First-principles data

## monoclinic ordered Ge₀.₃₁₂₅Si₀.₆₈₇₅ (Cm, no. 8), neutral V_Ge (site 2 of 5), supercell size: 32 atoms, chemical potential limit: Ge-rich
PBEsol results
formation enthalpy: 3.20 eV

## rhombohedral BaCa₃Ir (R3̄m, no. 166), Sr_Ba, substituted fraction x = 1/7
r2SCAN+SOC results
density of states within about 0.4 eV of the Fermi energy: 0.714 states/eV per atom